DFT results

formula & symmetry & case & theory & remark & result \\
\hline
AgAsOSe & P2$_1$ & - & DFT-r2SCAN & - & formation energy -0.56 eV per atom \\
Sr$_2$Ni$_2$Rh & Immm & - & DFT-r2SCAN & - & electrons per atom (filled shells, Ni 3d) 9.0; band centre from the Fermi level (filled shells, Ni 3d) -1.42 eV; electrons per atom (filled shells, Rh 4d) 8.7; band centre from the Fermi level (filled shells, Rh 4d) -2.13 eV \\
AgBiCr$_2$O$_8$ & I-4 & - & DFT-r2SCAN & - & formation energy -1.54 eV per atom \\
CoVAsO$_6$ & P-31c & - & r2SCAN+U & - & volume 10.0 Å³ per atom \\
B2 MgRh & - & - & DFT-r2SCAN & metallic, and in good metals electrons carry most of the heat & electronic thermal conductivity by Wiedemann Franz at 300 K 170 W/(m K); bulk over shear modulus 1.94; longitudinal sound speed 5.51 km/s; transverse sound speed 3.04 km/s; mean sound speed 3.39 km/s; Debye temperature 411 K; minimum lattice thermal conductivity 1.1 W/(m K) \\
Ca$_3$Bi$_2$ & P-3m1 & - & r2SCAN+rVV10 & - & field gradient Vzz (Bi) 4.74 ×10²¹ V/m²; field gradient's asymmetry (Bi) 0.00; quadrupole coupling size (Bi) 48.4 MHz; highest NQR line (Bi) 8.07 MHz \\
Sr$_6$CuSb$_2$ & P-62m & - & r2SCAN+rVV10 & - & nearest neighbours (Sr–Cu) 3.27 Å; nearest neighbours (Sr–Sb) 3.37 Å \\
K$_2$NdPmS$_4$ & P2/m & - & r2SCAN+rVV10 & 4f levels left out & calculated band gap 2.53 eV \\
Sr$_2$ZnIn$_2$ & C2/m & - & DFT-r2SCAN & - & elastic constant (C44) 28.6 GPa; elastic constant (C55) 20.4 GPa; elastic constant (C66) 18.9 GPa; elastic constant (C15) -1.5 GPa; elastic constant (C25) 4.7 GPa; elastic constant (C35) 0.0 GPa \\
NiCu & R-3m & - & DFT-r2SCAN & - & field gradient Vzz (Ni) -1.73 ×10²¹ V/m²; field gradient's asymmetry (Ni) 0.00; quadrupole coupling size (Ni) 6.77 MHz; highest NQR line (Ni) 3.39 MHz; field gradient Vzz (Cu) -0.18 ×10²¹ V/m²; field gradient's asymmetry (Cu) 0.00 \\
TlAgHgF$_6$ & P4$_2$nm & - & DFT-r2SCAN & - & states at Fermi level with spin-orbit coupling 0.11 per eV per atom \\
Na$_3$TcBr$_8$ & C222 & - & r2SCAN+rVV10 & - & site moments (Tc) 2.12 μB \\
Na$_2$Li$_2$RhO$_4$ & C2/m & - & DFT-HSE06 & - & sizes of the largest moments within atomic spheres (Rh) 0.59 μB \\
Fe3Ru & P4/mmm & - & DFT-r2SCAN & - & volume 12.4 Å³ per atom \\
CaLa$_2$YSe$_4$ & P2/m & - & r2SCAN+rVV10 & - & formation energy -2.21 eV per atom \\
C$_6$H$_4$Cl$_2$N$_2$NiO & P2/c & - & r2SCAN+rVV10 & - & hole mass (along a) 0.54 m_e \\
K$_4$PaPu$_3$O$_{12}$ & Im-3m & - & r2SCAN+U & - & nearest neighbours (Pu–O) 2.13 Å; nearest neighbours (Pa–O) 2.16 Å; nearest neighbours (K–O) 3.03 Å \\
C-type Ce$_2$O$_3$ & - & - & DFT-HSE06 & - & sizes of the largest moments within atomic spheres (Ce) 0.94 μB \\
Sr$_2$Cu$_2$CoO$_2$S$_2$ & I4/mmm & - & DFT-r2SCAN & - & mean Bader charge (Sr) 1.54 e; mean Bader charge (Cu) 0.42 e; mean Bader charge (Co) 1.18 e; mean Bader charge (O) -1.38 e; mean Bader charge (S) -1.18 e \\
SmPdSb$_2$ & P4/nmm & - & DFT-r2SCAN & 4f levels left out & calculated band gap with spin-orbit coupling 0.00 eV \\
La$_3$NiAl$_5$ & P-62m & - & DFT-r2SCAN & - & resistivity times mean free path along worst axis 28.5 ×10⁻¹⁶ Ω m² \\
CdWSbO$_6$ & P4$_2$nm & - & r2SCAN+U & - & sizes of spin moments (with spin-orbit coupling, W) 0.42 μB \\
Rb$_2$PbThSe$_4$ & P2/m & - & r2SCAN+rVV10 & - & electron density of states mass 1.3 m_e; effective density of conduction states at 300 K 3.6e+19 per cm³; distance to the next conduction band 0.49 eV; hole mass 0.78 m_e; hole density of states mass 0.92 m_e; effective density of valence states at 300 K 2.2e+19 per cm³ \\
Mg17PtAl11 & Cm & - & DFT-r2SCAN & - & states at the Fermi level per eV per atom of its element (Pt 5d) 0.20; states at the Fermi level per eV per atom of its element (Al 3p) 0.32 \\
RhSbSe$_3$ & Pnma & - & DFT-r2SCAN & - & mean Bader basin volume (Rh) 15.9 Å³; mean Bader basin volume (Sb) 24.2 Å³; mean Bader basin volume (Se) 25.2 Å³ \\
Ca$_2$BiAt & R-3m & - & r2SCAN+rVV10 & - & mean electron effective mass 0.20 electron masses \\
V$_3$Ir$_5$ & Amm2 & - & DFT-r2SCAN & - & bulk modulus 312 GPa \\
MnSe$_2$O$_5$ & C2/c & - & r2SCAN+U & - & distance to the next valence band of its spin 0.10 eV \\
KPdPS4 & P42/mnm & - & r2SCAN+rVV10 & - & calculated band gap 1.65 eV \\
TiNbO$_4$ & Cm & - & r2SCAN+U & - & bulk modulus 217 GPa \\
NbRu$_2$Zn & P4/mmm & Mössbauer signal from 99Ru nuclei & DFT-r2SCAN & - & isomer shift against Ru metal (Ru) -0.25 mm/s; quadrupole coupling (Ru) -0.55 mm/s; field gradient Vzz (Ru) -7.13 ×10²¹ V/m²; field gradient's asymmetry (Ru) 0.00 \\
Ni$_2$Cu$_7$Zn$_3$ & I4/mmm & - & DFT-r2SCAN & - & shear modulus 55.6 GPa; Young's modulus 149 GPa; Poisson ratio 0.34; density 9.00 g/cm³; hydrostatic bulk modulus 159 GPa; universal anisotropy index 2.0 \\